First-principles data

Calculations on the 14 O atoms (those within 4 Å of the defect) at an O vacancy holding one H (charge -1; as H on metal; the missing O was bonded to 4 In; nearest metals In at 1.9 Å, In at 2.1 Å, In at 2.3 Å, In at 2.6 Å and Zn at 3.1 Å) in amorphous ternary oxide containing indium and zinc in a mole ratio of 1 to 1 with r2SCAN (remark: not checked against measurements; a learned potential made the glass; it may ionize in a larger cell; metals trap two of the electrons, and in HSE06 such forms are almost never as stable as charge +1; without the cell's charged background, about 0.2 eV higher per unit of positive charge) yield a mean initial-state ΔEB(O 1s) relative to the same atoms with no defect of -0.17 eV.
Calculations on the 13 O atoms (those within 4 Å of the defect) at an O vacancy (charge +2; the missing O was bonded to 2 In and 2 Zn; nearest metals In at 2.2 Å, Zn at 2.5 Å, Zn at 2.5 Å, In at 2.7 Å and In at 3.2 Å) in amorphous In-Zn oxide (In:Zn = 1:3) with r2SCAN (remark: not checked against measurements; a learned potential made the glass; without the cell's charged background, about 0.2 eV higher per unit of positive charge) yield a mean initial-state ΔEB(O 1s) relative to the same atoms with no defect of 0.13 eV.
Calculations on the 8 O atoms (those within 4 Å of the defect) at interstitial H (charge -1; as H on metal; nearest metals Ga at 1.6 Å, Ga at 3.3 Å, Zn at 3.5 Å, Zn at 3.5 Å and Ga at 3.6 Å) in amorphous InGaZnO4 with a low mass density of 4.75 g cm⁻³ with r2SCAN (remark: not checked against measurements; a learned potential made the glass; usually not the lowest form at this charge; includes a lasting rearrangement of the glass; without the cell's charged background, about 0.2 eV higher per unit of positive charge) yield a mean initial-state ΔEB(O 1s) relative to the same atoms with no defect of -0.12 eV.
Calculations on the 14 non-hydroxyl O atoms (those within 4 Å of the defect) at interstitial H (charge +1; as a hydroxyl; nearest metals Zn at 2.3 Å, Zn at 2.5 Å, Ga at 2.5 Å, In at 2.9 Å and Ga at 3.0 Å) in amorphous In-Ga-Zn oxide (In:Ga:Zn = 1:1:2) with r2SCAN (remark: not checked against measurements; a learned potential made the glass; without the cell's charged background, about 0.2 eV higher per unit of positive charge) yield a mean initial-state ΔEB(O 1s) relative to the same atoms with no defect of 0.16 eV.
With r2SCAN, we obtain for the 13 non-hydroxyl O atoms (those within 4 Å of the defect) at interstitial H (charge -1; as a hydroxyl; nearest metals Ga at 2.3 Å, In at 2.4 Å, Ga at 2.6 Å, Zn at 2.6 Å and In at 2.6 Å) in amorphous indium gallium zinc oxide with an atomic ratio of In:Ga:Zn = 1:2:1 (remark: not checked against measurements; a learned potential made the glass; metals trap two of the electrons, and in HSE06 such forms are almost never as stable as charge +1; includes a lasting rearrangement of the glass; without the cell's charged background, about 0.2 eV higher per unit of positive charge) a mean initial-state ΔEB(O 1s) relative to the same atoms with no defect of -0.03 eV.
With r2SCAN, we obtain for the 12 O atoms (those within 4 Å of the defect) at an O vacancy holding one H (charge -1; as H on metal; the missing O was bonded to 1 In and 2 Ga; nearest metals Ga at 1.9 Å, In at 2.0 Å, Ga at 2.7 Å, Zn at 3.1 Å and Zn at 3.3 Å) in amorphous In-Ga-Zn oxide (In:Ga:Zn = 2:1:1) (remark: not checked against measurements; a learned potential made the glass; it may ionize in a larger cell; metals trap two of the electrons, and in HSE06 such forms are almost never as stable as charge +1; without the cell's charged background, about 0.2 eV higher per unit of positive charge) a mean initial-state ΔEB(O 1s) relative to the same atoms with no defect of 0.00 eV.
Calculations on the 12 O atoms (those within 4 Å of the defect) at an O vacancy (charge +2; the missing O was bonded to 1 In, 1 Ga and 2 Zn; nearest metals Zn at 1.8 Å, In at 2.1 Å, Zn at 2.5 Å, Ga at 2.7 Å and Zn at 3.1 Å) in amorphous indium gallium zinc oxide with an atomic ratio of In:Ga:Zn = 2:1:3 with r2SCAN (remark: not checked against measurements; a learned potential made the glass; includes a lasting rearrangement of the glass; without the cell's charged background, about 0.2 eV higher per unit of positive charge) yield a mean initial-state ΔEB(O 1s) relative to the same atoms with no defect of 0.20 eV.
With r2SCAN, we obtain for the 13 non-hydroxyl O atoms (those within 4 Å of the defect) at interstitial H (charge -1; as a hydroxyl; nearest metals Zn at 2.2 Å, Ga at 2.3 Å, Zn at 2.5 Å, Zn at 2.6 Å and Zn at 2.7 Å) in amorphous ternary oxide containing gallium and zinc in a mole ratio of 1 to 5 (remark: not checked against measurements; a learned potential made the glass; metals trap two of the electrons, and in HSE06 such forms are almost never as stable as charge +1; includes a lasting rearrangement of the glass; without the cell's charged background, about 0.2 eV higher per unit of positive charge) a mean initial-state ΔEB(O 1s) relative to the same atoms with no defect of -0.19 eV.
With r2SCAN, we obtain for the 19 non-hydroxyl O atoms (those within 4 Å of the defect) at an O vacancy holding two H (charge +2; as one H on metal and a hydroxyl; the missing O was bonded to 3 In and 1 Ga; nearest metals Ga at 1.8 Å, In at 2.3 Å, In at 2.3 Å, In at 2.3 Å and In at 3.5 Å) in amorphous indium gallium zinc oxide with an atomic ratio of In:Ga:Zn = 5:1:3 (remark: not checked against measurements; a learned potential made the glass; without the cell's charged background, about 0.2 eV higher per unit of positive charge) a mean initial-state ΔEB(O 1s) relative to the same atoms with no defect of 0.22 eV.
With r2SCAN, we obtain for the 10 non-hydroxyl O atoms (those within 4 Å of the defect) at interstitial H (charge -1; as a hydroxyl; nearest metals Zn at 2.4 Å, Zn at 2.6 Å, Zn at 2.6 Å, Ga at 2.7 Å and In at 2.7 Å) in amorphous indium gallium zinc oxide with an atomic ratio of In:Ga:Zn = 1:1:4 (remark: not checked against measurements; a learned potential made the glass; the structure isn't a minimum in HSE06; it may ionize in a larger cell; metals trap two of the electrons, and in HSE06 such forms are almost never as stable as charge +1; without the cell's charged background, about 0.2 eV higher per unit of positive charge) a mean initial-state ΔEB(O 1s) relative to the same atoms with no defect of -0.10 eV.
With r2SCAN, we obtain for the 12 O atoms (those within 4 Å of the defect) at interstitial H (charge -1; as H on metal; nearest metals Zn at 1.7 Å, Zn at 1.7 Å, Zn at 2.4 Å, Zn at 3.1 Å and In at 3.1 Å) in amorphous indium gallium zinc oxide with an atomic ratio of In:Ga:Zn = 1:3:2 (remark: not checked against measurements; a learned potential made the glass; usually not the lowest form at this charge; without the cell's charged background, about 0.2 eV higher per unit of positive charge) a mean initial-state ΔEB(O 1s) relative to the same atoms with no defect of -0.08 eV.
Calculations on the 12 O atoms (those within 4 Å of the defect) at an O vacancy (charge 0; the missing O was bonded to 2 In and 2 Zn; nearest metals In at 2.0 Å, In at 2.2 Å, Zn at 2.6 Å, Zn at 3.1 Å and In at 3.7 Å) in amorphous indium gallium zinc oxide with an atomic ratio of In:Ga:Zn = 2:1:2 with r2SCAN (remark: not checked against measurements; a learned potential made the glass; it may ionize in a larger cell) yield a mean initial-state ΔEB(O 1s) relative to the same atoms with no defect of -0.01 eV.